DFT results

- Re-doped Σ9 (114)[1-10] symmetric tilt grain boundary in bcc W, solute on the W site 3.5 Å away from the interface plane, boundary area of 0.85 nm² per solute atom: r2SCAN meta-GGA (remark: this method missed its lab check) ΔE_seg (bulk W substitutional reference, negative = exothermic segregation) -0.25 eV